First-principles data

compound  symmetry  system  method  remark  result
HfIrGe  P63mc  -  r2SCAN meta-GGA  -  D(E) averaged from about 0.2 eV below to about 0.2 eV above E_F 0.565 states/eV per atom
Hf1 N2 Nb1 Zr1  R3m, No. 160  -  HSE06 hybrid DFT  -  bulk modulus 246 GPa
GaTaO4  Pnc2  (010) surface, 11.6 Å film  r2SCAN meta-GGA  -  VBM depth below vacuum 8.21 eV
In1 Mg8  I4/mmm, No. 139  neutral O at an interstitial site (O_i), 27-atom simulation cell, Mg-rich chemical potentials  HSE06 hybrid DFT  doubtful: it includes the strain energy of another functional's geometry  E_form -3.85 eV
Ag1 Al2 Sc2  P4/mbm, No. 127  neutral Al self-interstitial (Al_i), calculated in a cell of 30 atoms  DFT (PBEsol)  -  D(E) averaged from about 0.4 eV below to about 0.4 eV above E_F 0.636 states/eV per atom
A15 triniobium aluminide  -  -  GAM  -  D(E) averaged from about 0.4 eV below to about 0.4 eV above E_F 1.309 states/eV per atom
LaTi2AlO6  Pmc21  neutral Al vacancy, 40-atom cell  BEEF-vdW  -  D(E) averaged from about 0.4 eV below to about 0.4 eV above E_F 0.428 states/eV per atom
I6 Mg2 Sr1  -  free-standing 2D crystal  r2SCAN meta-GGA  -  VBM depth below vacuum 6.85 eV